Simulation summary

Formula & Symmetry & Case & Method & G0W0 quasiparticle weight at the Fermi level (PBEsol starting point) & G0W0/PBEsol relative band narrowing at EF [%] & PBEsol+G0W0 occupied QP bandwidth [eV] \\
\hline
KNb4O5F & P4/mmm & start: PBEsol & G₀W₀@PBEsol & 0.64 & -8 & 8.83 \\
Sn4LiS8 & R-3m & start: PBEsol & G₀W₀@PBEsol & 0.646 & -10 & 1.20 \\
Sn4NaS8 & C2/m & start: PBEsol & G₀W₀@PBEsol & 0.624 & -3 & 0.41 \\
TiNbB2 & Amm2 & start: PBEsol & G₀W₀@PBEsol & 0.7 & -9 & 11.49 \\